With revPBE, we obtain for Hf3Mo2WC3N3 in P31m, No. 157 (remark: doubtful: it includes the strain energy of another functional's geometry) an energy relative to the composition-weighted average of HfMoCN and HfWCN in their P3m1 forms of -1.496 meV atom⁻¹.